Calculated properties

r2SCAN+rVV10 run on aminated monoclinic HfO2(001), with 3.8 bridging NH2 and 3.8 bridging OH per nm², MoF6 adsorbed, 1.06 nm² cell (remark: includes a surface proton's move; the slab has a lower form) finished: adsorption-induced dipole moment per cell, positive if its positive end points away from the surface = -0.71 e Å, vibrational zero-point term in the adsorption energy = 0.06 eV, adsorption entropy from harmonic vibrational frequencies at 250 °C and 1 bar = -187 J/(mol K)
transition-state theory on optB88-vdW//r2SCAN+rVV10 run on bare (100) face of TiN, reaction 2 PC6H6O3* → PC6H6O2* + PC6H5O3* + HO* at a full inhibitor layer of phenylphosphonic acid (bound by PhPO3H2 → PC6H6O3* + ½ H2; 4.5 per nm²), A = 1.78 nm² per cell (remark: r2SCAN+rVV10 missed its lab check on layers' densities and losses; a higher saddle may lie on the way; other bonds change too; the products may lie far above their lowest places; with estimated vibrations) finished: lg(k_rev/s⁻¹), T = 250 °C = 9.3
rev-vdW-DF2//r2SCAN+rVV10 run on Cu (111), bare, (ethylcyclopentadienyl)(pyrrolyl)ruthenium adsorbed on a full inhibitor layer of butanethiol (bound by BuSH → C4H9S* + ½ H2; 6.1 per nm²), A = 1.48 nm² per cell (remark: not checked against measurements) finished: molecular adsorption energy (negative if bound) = -0.37 eV
rev-vdW-DF2//r2SCAN+rVV10 run on amorphous SiO2 surface with an OH density of 4.1 nm⁻², reaction O-H* + ZrCp(NMe2)3 → O-Zr(C5H5)(NMe2)2* + HNMe2 (ZrCp(NMe2)3 = (cyclopentadienyl)tris(dimethylamido)zirconium) at a full inhibitor layer of (dimethylamino)trimethylsilane (bound by SiMe3(NMe2) + H* → SiC3H9* + C2H7N; 2.8 per nm²), less one molecule per cell,, A = 1.45 nm² per cell (remark: not checked against measurements; one patch of a glass that a learned potential made; the slab has a lower form) finished: energy change of reaction from isolated reactants to adsorbed products = -0.81 eV
transition-state theory on r2SCAN+rVV10 run on bare W(110), reaction [C4H9S]* + Ru(tmm)(CO)3 → [C4H9S]Ru(tmm)(CO)2* + CO (Ru(tmm)(CO)3 = tricarbonyl(trimethylenemethane)ruthenium) at a full inhibitor layer of butanethiol (bound by BuSH → C4H9S* + ½ H2; 6.1 per nm²), less one molecule per cell,, 1.48 nm² cell, gas at 10 Pa (remark: not checked against measurements; from a constrained structure, not a true saddle; the reference layer relaxed to a lower form; the separated products may be too high; the top may be a constrained point on the way into the layer; with estimated vibrations) finished: log10 of the net turnover frequency in s⁻¹ at 150 °C, neglecting competing reactions = -22.7, log10 of the net turnover frequency in s⁻¹ at 250 °C, neglecting competing reactions = -18.7, log10 of the net turnover frequency in s⁻¹ at 350 °C, neglecting competing reactions = -15.9
transition-state theory on optB88-vdW//r2SCAN+rVV10 run on Ru (0001), bare, tetrakis(dimethylamido)hafnium adsorbed on a full inhibitor layer of phenol (bound by phenol → C6H5O* + ½ H2; 2.5 per nm²), less one molecule per cell,, A = 1.57 nm², P = 10 Pa (remark: not checked against measurements; with estimated vibrations) finished: lg θeq for molecular adsorption at 250 °C, with no reactions considered = -4.5